Computed values

## Nb2O5 [Pmmn, No. 59], (010)-oriented surface, 6.4 Å thick
PBEsol results
nearest-neighbor distance averaged over all atoms: 1.870 angstrom
geometric slab thickness excluding atomic radii: 4.574 angstrom
minimum nearest-neighbour distance: 1.821 angstrom

## Al [R-3m], (10-11) surface, 17.5 Å film
r2SCAN results
nearest-neighbor distance averaged over all atoms: 2.597 angstrom
geometric slab thickness excluding atomic radii: 16.14 angstrom
minimum nearest-neighbour distance: 2.538 angstrom

## NaGdSSe [R3m, No. 160], (11-20)-oriented surface, 8.1 Å thick
PBEsol results
nearest-neighbor distance averaged over all atoms: 2.698 angstrom
geometric slab thickness excluding atomic radii: 6.388 angstrom
minimum nearest-neighbour distance: 2.602 angstrom

## InGa4P5 [Imm2, No. 44], (100)-oriented surface, 5.9 Å thick
PBE results
nearest-neighbor distance averaged over all atoms: 2.382 angstrom
geometric slab thickness excluding atomic radii: 4.599 angstrom
minimum nearest-neighbour distance: 2.341 angstrom

## In3P2Sb [P3m1, No. 156], (11-20)-oriented surface, 4.4 Å thick
PBE results
nearest-neighbor distance averaged over all atoms: 2.572 angstrom
geometric slab thickness excluding atomic radii: 3.293 angstrom
minimum nearest-neighbour distance: 2.515 angstrom

## VBr3 [R-3], sheet, 2 layers
rev-vdW-DF2 results
nearest-neighbor distance averaged over all atoms: 2.528 angstrom
vertical height h between the lowest and highest atoms: 9.017 angstrom
mean interlayer distance: 6.096 angstrom

## Al2CTe [R3m], (11-20) surface, 7.2 Å film
PBEsol results
nearest-neighbor distance averaged over all atoms: 2.092 angstrom
geometric slab thickness excluding atomic radii: 6.568 angstrom
minimum nearest-neighbour distance: 1.860 angstrom

## TiTa2N3 [I4/mmm, No. 139], (001)-oriented surface, 19.5 Å thick
PBEsol results
nearest-neighbor distance averaged over all atoms: 2.113 angstrom
geometric slab thickness excluding atomic radii: 17.57 angstrom
minimum nearest-neighbour distance: 2.021 angstrom

## YbSi, (001) thin film, roughly 8 Å in thickness, outermost Si sites occupied by Sb
PBEsol results
nearest-neighbor distance averaged over all atoms: 2.782 angstrom
vertical height h between the lowest and highest atoms: 6.265 angstrom
distance from a substituent to the closest unsubstituted atom of the slab: 2.646 angstrom

## CrMoN2 [P63/mmc, No. 194], (10-10)-oriented surface, 4.8 Å thick
PBE results
remark: doubtful
nearest-neighbor distance averaged over all atoms: 2.025 angstrom
geometric slab thickness excluding atomic radii: 4.629 angstrom
minimum nearest-neighbour distance: 1.972 angstrom

## ZrTi5N6 [C2/m, No. 12], (100)-oriented surface, 19.2 Å thick
PBEsol results
nearest-neighbor distance averaged over all atoms: 2.082 angstrom
geometric slab thickness excluding atomic radii: 17.31 angstrom
minimum nearest-neighbour distance: 2.025 angstrom

## Ge2SeTe [Pmc21, No. 26], isolated sheet, 2-layer slab
r2SCAN+rVV10 results
nearest-neighbor distance averaged over all atoms: 2.614 angstrom
vertical height h between the lowest and highest atoms: 8.836 angstrom